{"compound": "Sb at the Σ5 (001) twist grain boundary in fcc Cu", "system": "one solute atom per 0.64 nm²", "method": "RPBE", "remark": "the same calculation in r2SCAN missed its lab check", "solute segregation energy to the lowest-energy site from a substitutional site in bulk Cu (negative if bound) [eV]": -0.58}